Computed values

compound  symmetry  method  result
calcium thorium plutonium nitride Ca3ThPu2N6  C2/m, monoclinic  DFT (r2SCAN)  net moment 0.67 μB per atom
intermetallic ScNiZn11  C2/m, monoclinic  DFT (r2SCAN)  energy of formation -0.21 eV per atom
samarium copper tin sulfide Sm3CuSnS7  P63, hexagonal  DFT (r2SCAN)  mean Bader basin volume (Sm) 17.8 Å³; mean Bader basin volume (Cu) 13.6 Å³; mean Bader basin volume (Sn) 16.4 Å³; mean Bader basin volume (S) 26.2 Å³
K4NaPu3O12  C2/m  r²SCAN+U  nearest neighbours (Pu–O) 1.85 Å; nearest neighbours (Na–O) 2.40 Å; nearest neighbours (K–O) 2.93 Å
intermetallic Ca4In3  R-3, rhombohedral  DFT (r2SCAN)  states at the Fermi level 0.48 per eV per atom
intermetallic La2Ag4Ga3Al  P-4m2, tetragonal  DFT (r2SCAN)  states at the Fermi level 0.60 per eV per atom
SrPt5Au7  Imm2  DFT (r2SCAN)  states at Fermi level with spin-orbit coupling 0.49 per eV per atom
Zr2ON2  P1, triclinic  r²SCAN + spin-orbit coupling  r2SCAN gap with the coupling 2.03 eV